{"compound": "thermal ALD of Ru on Ru(10-15) from Ru(cymene)(chd), then O3", "system": "doses: 10 Pa for 2 s then 100 Pa for 10 s, with 5 s purges, chd: 1,3-cyclohexadiene, cymene: p-cymene", "method": "a mean-field microkinetic model on optB88-vdW//rev-vdW-DF2 (worse than guessing on published processes)", "remark": "this model missed its lab check; every site acts as a step edge in the model; the precursor already loosens a ligand as it lands; the model has no sink for the precursor's carbon, so any that stays limits growth; saturation is unsure, as dense layers rebuild the surface; near this end, growth that counts as self-limited may still rise with the dose", "bottom of the ALD process temperature window, scan of 50–400 °C [°C]": 325}
{"compound": "wurtzite AlN", "system": "vacancy–boron complex (VAl–BAl), defect charge -3, C1 point symmetry", "method": "DFT-r2SCAN", "remark": "the structure may be metastable in r2SCAN", "minimum B-N bond distance at the defect site [Å]": 1.503, "net μ_spin [Bohr magnetons]": 0}
{"compound": "θ-Al2O3", "space_group": "C2/m", "system": "vacancy–vacancy complex (VO–VO), charge -1, spin 1/2, on the O site with 3 Al at a mean 1.83 Å and the O site with 3 Al at a mean 1.79 Å, about C1 symmetry, nucleus: O with 4 Al at 1.84 to 2.00 Å, 4.42 Å from the atom with the most spin", "method": "r²SCAN on HSE06 geometries", "¹⁷O quadrupole coupling constant [MHz]": -0.52, "Voronoi spin population of the atom [electrons]": 0.028}
{"compound": "aqueous equilibrium [Ce(H2O)8]³⁺ + C6H6NO6³⁻ ⇌ [Ce(C6H6NO6)(H2O)5] + 3 H2O", "system": "ligand, in any protonation state: nitrilotriacetate", "method": "ωB97M-V/SMD//B3LYP-D4 with no outer waters", "remark": "this method missed its lab check; the method's mean absolute error on like measurements is 9.3 log units", "log10 of the stability constant at 25 °C": 29.3, "standard Gibbs free energy of reaction at 25 °C [kJ/mol]": -167.4}
{"compound": "adsorbed SiHI2 on the silicon-terminated (111) surface of CoSi2 already bearing 6.3 CH2CHCH2 per square nanometer", "system": "in-plane cell area 1.12 nm²", "method": "r²SCAN+rVV10//rev-vdW-DF2", "remark": "the same calculation in rev-vdW-DF2 missed its lab check on clean surfaces; the surface itself rearranges; only a state on top of the layer, and a chemisorbed one may have been missed; the search may have missed a lower arrangement of the layer", "ΔE_f (vs. HI(g), SiH4(g), H2(g)) [eV]": -0.53}
{"compound": "(2×1) phase of H-covered Si(001)", "system": "band of the bend of SiH bonded to two Si and Sn (the higher in wavenumber of 2 such; one mode per cell) at the reacting site after the step H* + H* → H2(g) (at neighbouring atoms of two dimers in one row (Si-H and Sn-H)), in-plane cell area of 2.4 nm²", "method": "rev-vdW-DF2", "remark": "not checked against measurements; the product may have lower forms", "infrared band strength per cell for out-of-plane polarisation [km/mol]": 0.0}
{"compound": "clean (10-10) surface of GaN", "system": "surface Ga atom (bonded to 3 N, and to O of the adsorbate; level with the adsorbate-free surface's top heavy atom; Ga-N 1.91 to 1.94 Å, Ga-adsorbate O 2.08 Å) beside intact adsorbed CO2, 1.01 nm⁻² coverage", "method": "HSE06 ΔSCF on r²SCAN+rVV10 geometries", "remark": "its lab check passed, but had no case like this", "Ga 2p3/2 core-level shift with respect to the substrate line [eV]": 1.22}
{"compound": "Ir(111) surface with a 1/4 ML (2×2) oxygen overlayer in fcc hollow sites", "system": "C atom (bonded to 3 H and N; C-N 1.38 Å; one of 3 alike) of intact adsorbed Al(NMe2)3, 0.98 nm⁻² coverage", "method": "PBEsol ΔSCF on r²SCAN+rVV10 geometries", "remark": "its lab check passed, but had no case like this", "C 1s core-level binding energy relative to E_F (calibrated against one experimental peak) [eV]": 284.73}
{"compound": "BH* → B* + H* on Rh(100)", "method": "harmonic transition-state theory on RPBE//rev-vdW-DF2", "remark": "the saddle is mainly another motion than the bond's breaking", "log10(k_1/s⁻¹), forward step, T = 200 °C": 12.7, "log10(k_1/s⁻¹), forward step, T = 300 °C": 12.7, "log10(k_1/s⁻¹), forward step, T = 400 °C": 12.7, "base-10 logarithm of the per-site reverse rate constant in s⁻¹ at 300 °C and unit coverages": 10.0}
{"compound": "amorphous In-Ga-Zn oxide (In:Ga:Zn = 1:2:1)", "system": "O atom (bonded to 1 In and 2 Ga; 3.49 Å from the defect) at an O vacancy (charge 0; the missing O was bonded to 1 In, 1 Ga and 1 Zn; nearest metals Ga at 1.7 Å, Zn at 1.7 Å, In at 2.9 Å, Ga at 3.1 Å and Ga at 3.2 Å)", "method": "HSE06 on r²SCAN geometries", "remark": "such values missed their lab check; a learned potential made the glass; includes a lasting rearrangement of the glass; the sign means little, as η is near 1", "¹⁷O quadrupole coupling constant (C_Q) [MHz]": -4.13}
{"compound": "Ag adatom on Hf(0001)", "method": "r²SCAN+rVV10", "remark": "this method missed its lab check on barriers; the slab's magnetism may be an artefact", "adatom migration barrier for hopping in the most favorable direction [eV]": 0.111}
{"compound": "cubic Cu", "space_group": "Fm-3m", "system": "cleavage fracture on a (100) plane decorated with Mo_Cu substitutional defects, 3.92 Mo atoms/nm² (1 per 4 primitive surface cells), charge-neutral supercell, cleaved between atomic layers 1.79 Å apart", "method": "DFT-r2SCAN", "traction at a rigid opening displacement of 2.2 Å [GPa]": 5.27}
{"compound": "hexagonal AlTi2N", "space_group": "P6_3/mmc", "system": "migration of the chlorine interstitial, fastest direction, in the (001) plane, at 1 bar Cl2, assuming a dilute solution and no compound formation", "method": "PBEsol + harmonic transition-state theory on rescaled r²SCAN geometries and vibrations", "remark": "not checked against measurements; one saddle of the network is mostly a move of host atoms, with an assumed prefactor", "log10 permeability in atoms/(m·s) at 100 °C": -25.2, "log10 permeability in atoms/(m·s) at 400 °C": -6.3, "log10 permeability in atoms/(m·s) at 800 °C": 2.6}
{"compound": "m-HfO2(001) on a-SiO2", "system": "O atom (bonded to 4 Hf at 2.17 to 2.24 Å; 3.1 Å from the defect's centre; 2.6 Å into the monoclinic HfO2 from the interface) at an O vacancy (charge -1; spin moment 1 μB; 0.8 Å into the monoclinic HfO2 from the interface) in a stack", "method": "r²SCAN ΔSCF on HSE06 geometries", "remark": "atoms' shifts narrowly missed their lab check; one small model of the interface; the mean of any spin-split line", "O 1s BE shift vs. the mean BE inside defect-free m-HfO2 [eV]": -0.28}
{"compound": "an O vacancy with added N near the interface of amorphous HfO2 on amorphous In2O3", "system": "2.4 Å into the amorphous In2O3 from interface 1", "method": "DFT-r2SCAN", "remark": "one site in one model; a lower structure may be missing; includes a wider rearrangement of the stack; not checked against measurements", "ΔE of the passivation reaction with N2 molecules as reference, E_F = midgap of a-In2O3 (ΔE < 0 exothermic) [eV]": 1.60, "E_reaction (passivation by NH3, −3/2 H2) at E_F = E_midgap of a-In2O3, negative for exothermic [eV]": 2.59}
{"compound": "rhombohedral AlLaO3", "system": "lanthanum vacancy (VLa), total magnetic moment 5 μB for q = +2 and 4 μB for q = +1", "method": "DD-r²SCAN", "remark": "such values missed their lab check", "effective phonon energy ħΩ in charge state +2, along the +2/+1 configuration coordinate [meV]": 26, "E_rel (q = +1, from the q = +2 geometry) [eV]": 1.17, "Huang–Rhys factor in charge state +1, starting from the geometry of charge state +2": 33, "effective phonon energy ħΩ in charge state +1, along the +2/+1 configuration coordinate [meV]": 30}